Calculated properties

We ran r2SCAN meta-GGA on Ca4Cu3Ga (#25) and found that its Bader partial charge averaged over Ca sites is 1.31 e, its Bader partial charge averaged over Cu sites is -1.30 e and its Bader partial charge averaged over Ga sites is -1.32 e. When Cu2AuPS4 (#121) is calculated with r2SCAN meta-GGA, the electron effective mass is 0.22 mₑ.